| formula | space group | case | method | remark | result |
|---|---|---|---|---|---|
| LaLuO3 | P-6m2 | - | GGA-PBEsol | - | isotropic shear modulus μ (Hill approximation) 39.45 GPa; aggregate Young's modulus Y (VRH) 105.8 GPa; elastic stiffness coefficient c11 144.5 GPa; elastic stiffness coefficient c12 94.89 GPa; elastic stiffness coefficient c13 53.60 GPa; elastic stiffness coefficient c33 335.2 GPa |
| Ta2Nb3CN4 | P-6m2 | - | rMGGAC | - | mean density of states in a window of roughly ±0.4 eV centred on EF 0.301 states/eV per atom |
| SrZn₂P₂ | I4/mmm | zinc-site aluminum (AlZn), 1/10 substitution | MACE-MPA-0+D3(BJ) (machine-learned potential) | - | ΔE_sub -0.1 eV |
| Pd₄Al₇Co | Fd3̄m | two solute atoms far from each other | vdW-DF | - | mean density of states in a window of roughly ±0.4 eV centred on EF 0.569 states/eV per atom; spin polarisation near the Fermi level -34.44 %; net spin magnetization integrated over the cell 2.533 μ_B; highest spin magnetic moment among all atomic sites 1.472 μ_B |
| HfAt4 | P-1 | neutral At vacancy (1-fold site), 30-atom cell | HSE06+D3(BJ) | - | computed widest gap in the density of states around EF 1.265 eV; computed electronic gap between occupied and empty levels 1.265 eV; net spin magnetization integrated over the cell 1 μ_B; highest spin magnetic moment among all atomic sites 0.326 μ_B |
| YbTl₃ | Pm3̄m | (1 1 1) surface, thickness t = 8.2 Å | GGA-PBEsol | - | work function φ 3.7 eV |
| Ba₃Au | R3̄m | - | LDA | - | elastic stiffness coefficient c44 4.25 GPa |
| InAsS₃ | - | neutral vacant sulfur site (VS) (next to 1 As and 2 In) in a sheet, vs. pure elements, 20 atoms/cell | LDA | doubtful: it includes the strain energy of another functional's geometry | defect formation enthalpy ΔHf 2.3 eV |
| C15 TiCr₂ | - | chromium-site yttrium (YCr), 1/16 substitution | BEEF-vdW | doubtful: it includes the strain energy of another functional's geometry | ΔE_sub 3.6 eV |
| CrTi2Te4 | C2/m | (110) surface, 3.6 Å film | r²SCAN | - | highest spin magnetic moment among all atomic sites 3.888 μ_B |
| Zr₂Ge | P6̄2m | - | AM05 | doubtful: it includes the strain energy of another functional's geometry | heat of formation -0.8 eV/atom |
| Au₃Cu₃Ga | P6₃/m | (0001) surface, thickness t = 11.2 Å | vdW-DF-cx | doubtful: it includes the strain energy of another functional's geometry | surface energy σ 1.5 J m-2 |
| Mo2SSe2Te | - | Sb substituting for Se (site 2 of 2) in a sheet, 1 in 12 | TASK | doubtful | work function φ 4.6 eV |
| hexagonal YGaO₃ | P6₃cm | gallium-site hafnium (HfGa), 1/6 substitution | r²SCAN | - | computed widest gap in the density of states around EF 3.518 eV; computed electronic gap between occupied and empty levels 0.000 eV |
| Sr7Au3 | P63mc | Ba substituting for Sr (site 1 of 3), 7.14% Ba | optB88-vdW | - | mean density of states in a window of roughly ±0.4 eV centred on EF 0.850 states/eV per atom |
| Pt₂Se₃Te | Pm | isolated sheet, 2-layer-thick film | HSE12s | - | computed smallest valence-to-conduction band gap at the same k-point 0.838 eV |